Calculated properties

Crystal & Space group & System & Theory & Remark & Result \\
\hline
MnAlTe4 & P2/m & - & r2SCAN+rVV10 & - & second-order elastic constant C15 -0.9 GPa \\
Zr3AuP & Cmcm & - & DFT-r2SCAN & - & principal component of the electric field gradient at the gold site -25.0 ×10²¹ V/m²; gold electric field gradient (EFG) asymmetry parameter 0.40; absolute value of the nuclear quadrupole coupling constant of gold 330 MHz; highest-frequency Au NQR line 169 MHz \\
Mg2MnO4 & Cmmm & - & r2SCAN with spin–orbit coupling & - & orbital magnetic moment of manganese with spins along the a axis -0.012 Bohr magnetons; m_orb(Mn) for M ∥ b -0.013 Bohr magnetons \\
post-aragonite BaCO3 & - & F_{O}, site 4e at 0.25 0.55 0.63, in the growth that favours it most & r2SCAN with HSE06 band edges & further charges may be stable & defect formation energy at the valence band maximum (q = +1) -1.06 eV \\
MnGa2TeSe3 & P1 & - & r2SCAN+rVV10 & - & r.m.s. amplitude of vibration of manganese parallel to the a axis at 298 K 0.120 angstrom; rms displacement of Mn along the b axis at 298 K 0.115 angstrom; r.m.s. amplitude of thermal vibration of Mn along the c-axis at T = 298 K 0.123 angstrom; r.m.s. amplitude of vibration of gallium parallel to the a axis at 298 K 0.113 angstrom; rms displacement of Ga along the b axis at 298 K 0.113 angstrom; r.m.s. amplitude of thermal vibration of Ga along the c-axis at T = 298 K 0.106 angstrom \\
t-LaNbO4 & - & free carriers (electrons) & HSE06 with spin–orbit coupling & - & thermoelectric power at 900 K and a carrier density of 1e+18 cm⁻³ -830 uV/K; thermoelectric power at 900 K and a carrier density of 1e+19 cm⁻³ -632 uV/K; thermoelectric power at 900 K and a carrier density of 1e+20 cm⁻³ -433 uV/K; thermoelectric power at 900 K and a carrier density of 1e+21 cm⁻³ -234 uV/K \\
Al0.9Si0.1O1.55/GaAs gate stack & - & - & DFT-r2SCAN & a learned potential made the glass; this method failed its lab check & insulator mass density ρ 2.859 g cm⁻³; ion-clamped dielectric constant of the insulator 2.587 \\
Mn2Te2S & R-3m & - & r2SCAN with spin–orbit coupling & - & m_orb(Mn) for M ∥ c 0.035 Bohr magnetons; m_orb(Te) for M ∥ c 0.040 Bohr magnetons; m_orb(S) for M ∥ c 0.003 Bohr magnetons; orbital magnetic moment of manganese with spins along the a axis 0.036 Bohr magnetons; orbital magnetic moment of tellurium with spins along the a axis 0.052 Bohr magnetons; orbital magnetic moment of sulfur with spins along the a axis 0.001 Bohr magnetons \\
ZnInGeAs3 & Cm & - & HSE06 with spin–orbit coupling & - & intrinsic thermopower along the most conductive direction at room temperature -169 uV/K; intrinsic thermopower along the most conductive direction at 600 K -107 uV/K; intrinsic thermopower along the most conductive direction at 900 K -110 uV/K; zero-doping Seebeck coefficient at room temperature in the second most conductive principal direction -368 uV/K; zero-doping Seebeck coefficient at 600 K in the second most conductive principal direction -192 uV/K \\
SrLa3Ir & Imma & - & DFT-r2SCAN & - & principal component of the electric field gradient at the iridium site -17.7 ×10²¹ V/m²; iridium electric field gradient (EFG) asymmetry parameter 0.10 \\
CuAuTe4 & P2/c & - & r2SCAN+rVV10 & - & principal component of the electric field gradient at the gold site 21.1 ×10²¹ V/m²; gold electric field gradient (EFG) asymmetry parameter 0.28 \\
HfZr2Ir & I-42m & 193Ir Mössbauer parameters & DFT-r2SCAN & - & quadrupole splitting ΔE_Q of Ir 4.07 mm/s; principal component of the electric field gradient at the iridium site 24.4 ×10²¹ V/m²; iridium electric field gradient (EFG) asymmetry parameter 0.72 \\
Mn2Pt9Zn & P4/mmm & - & r2SCAN with spin–orbit coupling & - & magnetocrystalline anisotropy energy per unit volume -0.48 MJ/m³; MAE -0.27 meV per magnetic atom \\
Cs2Au2Hg & C2/c & - & DFT-r2SCAN & - & absolute value of the nuclear quadrupole coupling constant of gold 304 MHz; highest-frequency Au NQR line 158 MHz; principal component of the electric field gradient at the mercury site 18.6 ×10²¹ V/m²; mercury electric field gradient (EFG) asymmetry parameter 0.39; absolute value of the nuclear quadrupole coupling constant of mercury 174 MHz; highest-frequency Hg NQR line 89.2 MHz \\
CaBi6O4(PO4)4 & P-1 & holes & HSE06 with spin–orbit coupling & The holes are so heavy that they may hop rather than move in bands, which the calculation assumes & maximum PF/τ at 600 K 11 ×10¹⁰ W/(m K² s); maximum PF/τ at 900 K 13 ×10¹⁰ W/(m K² s) \\
C8H12MnN10O2 & Cc & - & r2SCAN with spin–orbit coupling & - & magnetocrystalline anisotropy energy per unit volume 0.0028 MJ/m³; MAE 0.0056 meV per magnetic atom \\
EuB2O4 & Pbcn & at 300 K & DFT-r2SCAN & - & phonon frequency at 90% of cumulative κ_lat (grain size 100 nm) 866 cm⁻¹ \\
Rb3IrF7 & Cm & 193Ir Mössbauer parameters & DFT-r2SCAN & - & quadrupole splitting ΔE_Q of Ir -6.31 mm/s; principal component of the electric field gradient at the iridium site -40.9 ×10²¹ V/m²; iridium electric field gradient (EFG) asymmetry parameter 0.10 \\
YVO4 & Cmcm & Nd on Y's site & r2SCAN with HSE06 band edges & further charges may be stable; 4f levels left out & transition level (0/2+) above E_v 0.75 eV; transition level (0/2+) below E_c 4.13 eV \\
LaYIr2P2O2 & P4mm & 193Ir Mössbauer spectrum & DFT-r2SCAN & - & quadrupole splitting ΔE_Q of Ir 0.27 mm/s; principal component of the electric field gradient at the iridium site 1.73 ×10²¹ V/m²; iridium electric field gradient (EFG) asymmetry parameter 0.11 \\
LiZn (100) (Fd-3m)/PdSe2 (001) (Pbca) & - & - & r2SCAN+rVV10 with HSE06 band edges & this method failed a lab check: a barrier's change between two metals on one substrate & Schottky barrier to the conduction band 0.41 eV \\
wurtzite GaN & - & As_{N}, in the growth that favours it most & r2SCAN with HSE06 band edges & - & defect formation energy at the valence band maximum (q = 0) 3.08 eV \\
SrSnSi3O9 & P-6c2 & Al_{Sn}, in the growth that favours it most & r2SCAN with HSE06 band edges & further charges may be stable & defect formation energy at the valence band maximum (q = 0) 1.76 eV \\
Ti5TaCo6 & Immm & - & r2SCAN with spin–orbit coupling & - & magnetocrystalline anisotropy energy per unit volume 0.47 MJ/m³; MAE 0.079 meV per magnetic atom; anisotropy field 2.6 T; κ (magnetic hardness) 1.70; theoretical maximum energy product 41 kJ/m³ \\
Sc2MnRu3 & P63/mmc & - & r2SCAN with spin–orbit coupling & - & orbital magnetic moment of manganese with spins along the a axis 0.031 Bohr magnetons; orbital moment μ_L of Sc with magnetisation parallel to [120] -0.006 Bohr magnetons; orbital moment μ_L of Mn with magnetisation parallel to [120] 0.029 Bohr magnetons \\
Ba2MgAu & R3m & - & r2SCAN+rVV10 & - & magnetic moment per atom 0.00 μB/atom \\
C15H10N4 & P-1 & - & r2SCAN+rVV10 shifted to the HSE06 gap & - & theoretical maximum power conversion efficiency of a 0.5 μm thick solar cell from direct absorption 23.7 % \\
Ca2CuAu & P21/m & 197Au Mössbauer parameters & DFT-r2SCAN & - & quadrupole splitting ΔE_Q of Au 1.74 mm/s; principal component of the electric field gradient at the gold site 15.1 ×10²¹ V/m²; gold electric field gradient (EFG) asymmetry parameter 0.71 \\
Rb2HgZn2Cl6 & P-1 & - & r2SCAN+rVV10 & - & absolute value of the nuclear quadrupole coupling constant of mercury 51.6 MHz; highest-frequency Hg NQR line 28.6 MHz \\
BaRhAuP & P4/nmm & - & DFT-r2SCAN & - & principal component of the electric field gradient at the rhodium site -1.30 ×10²¹ V/m²; rhodium electric field gradient (EFG) asymmetry parameter 0.00 \\
a-O0.6667Zr0.3333 & - & Cr_{Zr} & DFT-HSE06 & this method failed its lab check; a learned potential made the glass & CTL standard deviation across sites, (0/-1), relative to E_VBM 0.27 eV; CTL standard deviation across sites, (-1/-2), relative to E_VBM 0.43 eV \\
SrYCuTe3 & Cmcm & - & r2SCAN with spin–orbit coupling & The undoped crystal's own electrons and holes change the coefficient by 10 μV/K or more up to 10¹⁹ per cm³ at 900 K, and the second set's often at heavier doping and lower temperature too. Those values hang on the gap, and on giving electrons and holes the same relaxation time. r2SCAN usually makes a gap too narrow. HSE06 gives these bands a gap of 0.97 eV & undoped electrical conductivity over relaxation time along the a axis at room temperature 5.3e-06 ×10¹⁸ per Ω m s; intrinsic σ/τ along b at room temperature 1.7e-06 ×10¹⁸ per Ω m s \\